According to DFT-r2SCAN, orthorhombic Sc2HfNi2Ge3 (Cmcm) has a root-mean-square Fermi velocity of 2.85 10⁵ m/s.
According to DFT-r2SCAN, hexagonal YbCuAl (P-62m) has a volume of 18.7 Å³/atom.
According to r2SCAN, averaged at 300 K, cubic Tl2CuScCl6 (Fm-3m) has a mean hole mass of 2.309 mₑ.
At the DFT-r2SCAN level, cubic CaCuPb3 (Pm-3m) shows a density of 8.18 g/cm³, an energy above competing phases of 315 meV/atom, a cohesive energy of 2.89 eV/atom and a states at Fermi level of 0.51 per eV per atom.
According to DFT-r2SCAN, tetragonal Ba2CaWO6 (I4/m) has an electronic permittivity by r2SCAN of 4.18.
At the r2SCAN+rVV10 level, monoclinic CuMnP2S6 (C2) shows a net magnetic moment of 0.00 μB/atom.
According to DFT-r2SCAN, trigonal Li2Pb2Te3 (P-3m1) has a density of 6.35 g/cm³, an energy above competing phases of 55 meV/atom and a cohesive energy of 2.97 eV/atom.
According to DFT-r2SCAN, Ca2Pt2Be (Immm) has a formation energy of -0.89 eV/atom.
At the r2SCAN+rVV10 level, tetragonal ordered TlI1.5Br0.5 (P4/nmm) shows a net magnetic moment of 0.00 μB/atom.
According to DFT-r2SCAN, tetragonal MnCoAl2 (P4/mmm) has a largest atomic moment of 2.90 μB, a magnetisation of 0.60 T, a size of the spin polarisation at Fermi level of 10 % and a lead of parallel spins over the best other order of 58 meV per magnetic atom.
At the DFT-r2SCAN level, orthorhombic Na2AuP (Cmcm) shows a formation energy of -0.57 eV/atom.
According to r2SCAN+rVV10, from the optical spectrum, tetragonal LiHg2In (P4/mmm) has a plasma energy of the free electrons of 8.84 eV.
At the r2SCAN+rVV10, harmonic level, orthorhombic PtGeSe (Pca21) (element: Ge) shows a lowest optical phonon at Γ (negative if imaginary) by r2SCAN of 102 cm⁻¹, a highest phonon at Γ without the LO shift by r2SCAN of 264 cm⁻¹, a lowest phonon among the waves that double the cell (negative if imaginary) by r2SCAN of 61 cm⁻¹, a most imaginary phonon (negative, or 0 if there is none) by r2SCAN of 0 cm⁻¹, a top of the phonon spectrum by r2SCAN of 280 cm⁻¹ and a mean phonon frequency by r2SCAN of 180 cm⁻¹.
According to DFT-HSE06, CsNb2HO5 (P2) has a calculated band gap of 2.85 eV.
According to r2SCAN+D3, SiO2 (I4/mcm) has a density of 2.68 g/cm³ and an energy above competing phases of 447 meV/atom. As measured, SiO2 (hexagonal) has a density of 2650 kg/m³ (298 K).
At the a learned potential level, Zn3P2F2 (P-3m1) shows a height above the crystal of the lowest other structure that a search finds, as a learned potential alone relaxes both of -251 meV per atom.